{"formula": "Y4CN", "sg": "Imma", "case": "(110) surface, 7.5 Å film", "xc": "r²SCAN", "density of states within about 0.2 eV of the Fermi level [states/eV per atom]": 0.790}
{"formula": "La₂Ni₄AgP₃", "sg": "P4̄m2", "case": "neutral La-on-Ni antisite defect (LaNi) (site 1 of 3), 30-atom supercell", "xc": "r2SCAN+rVV10", "density of states within about 0.4 eV of the Fermi level [states/eV per atom]": 0.440}
{"formula": "TaW₂MoGe₈", "sg": "Pm", "case": "neutral vacant Ge site (VGe) (site 5 of 8), 24-atom supercell", "xc": "PBEsol", "mean outward shift of the defect site's first shell of neighbours [Å]": -0.057, "largest shift of a host atom [Å]": 0.272}
{"formula": "Nb8Ni", "sg": "I4/mmm", "case": "(110) surface, 6.8 Å film", "xc": "r2SCAN+rVV10", "work function [eV]": 4.72}